Calculated properties

Compound & Symmetry & Case & Theory & Result \\
\hline
AsMgNa & P4/nmm & under biaxial strain of -1.2% in the (001) plane & PBE+D3(BJ) & min. optical phonon freq. at Γ (imag. as negative) 109.5 cm⁻¹ \\
antifluorite Na$_2$Se & - & uniaxial [001] strain of +2% & GGA-PBE & min. optical phonon freq. at Γ (imag. as negative) 150.6 cm⁻¹; average ε$_∞$ 3.912 \\
BaPdAgIn2 & I4mm & - & SevenNet-0 (machine-learned potential) & min. optical phonon freq. at Γ (imag. as negative) 44.92 cm⁻¹ \\
hcp Co & - & under biaxial strain of -0.8% in the (0001) plane & MEAM (force field) & min. optical phonon freq. at Γ (imag. as negative) 155.8 cm⁻¹ \\